With DD-r²SCAN + one-dimensional multiphonon theory with HSE06 coupling, we obtain for the Ge_Si–Siᵢ center in diamond cubic Si (Fd3̄m) (net magnetization 1 μB (q = +1), 0 μB (q = 0), metastable geometry for q = 0) (remark: one charge is never the lowest (negative U); it has rearranged away from the named sites; one vibration describes it poorly; from an extrapolated curve; other routes probably dominate; such values missed their lab check badly, and real capture can be far faster) an electron capture cross-section σn at 300 K via direct multiphonon emission, defect charge q = +1 before capture of 1.3e-15 cm².
With HSE06 + one-dimensional multiphonon theory, we obtain for the P_C–V_C center in 4H-SiC (both defect sites at hexagonal (h) C positions, net magnetization 1 μB in charge state 0 and 0 μB in charge state -1) (remark: one charge is never the lowest (negative U); the carrier changes its orbital on the way; such values missed their lab check badly, and real capture can be far faster) an electron capture cross-section σn at 300 K via direct multiphonon emission, defect charge q = 0 before capture of 2.1e-15 cm², an electron capture cross-section σn at 150 K via direct multiphonon emission, defect charge q = 0 before capture of 1.7e-15 cm², an electron capture cross-section σn at 450 K via direct multiphonon emission, defect charge q = 0 before capture of 2.4e-15 cm², an electron capture coefficient Cn at 300 K by direct multiphonon capture, initial charge state 0 of 4e-08 cm³/s and a thermal activation energy of σn near 300 K, electron capture at q = 0 of 0.01 eV.